Simulation summary

1. A15 AlNb3, Vac_{Nb}[0] defect, 32-atom cell, Al-rich: r²SCAN defect formation energy 2.0 eV
2. ZrTi7N4 [Amm2], neutral Ti vacancy (site 2 of 4), 24-atom cell, from the pure elements: PBEsol (remark: doubtful: it includes the strain energy of another functional's geometry) defect formation energy 4.1 eV
3. In2Ga3AlN6 [P3m1], neutral Al-on-In antisite (site 1 of 2), 36-atom cell, from the pure elements: PBE defect formation energy -3.5 eV
4. MoHfN2 [P-6m2, no. 187], Hf_{Mo}[0] defect, 36-atom cell, from the pure elements: r²SCAN defect formation energy -4.5 eV
5. MoWSeTe3 [P3m1, no. 156], Vac_{Te}[0] defect (site 2 of 3), 24-atom cell, from the pure elements: PET-MAD-S 1.6 (machine-learned potential) (remark: doubtful: it includes the strain energy of another functional's geometry) defect formation energy 2.3 eV
6. GeSi3O8 [C2], neutral O interstitial, 24-atom cell, from the pure elements: PBEsol defect formation energy 1.7 eV
7. Zr2CN [P-3m1, no. 164], Vac_{Zr}[0] defect (next to 3 C and 3 N), 36-atom cell, from the pure elements: SCAN (remark: doubtful: it includes the strain energy of another functional's geometry) defect formation energy 6.0 eV
8. Ag3IBr2 [P-3m1, no. 164], Vac_{I}[0] defect, 24-atom cell, from the pure elements: PBE defect formation energy 2.2 eV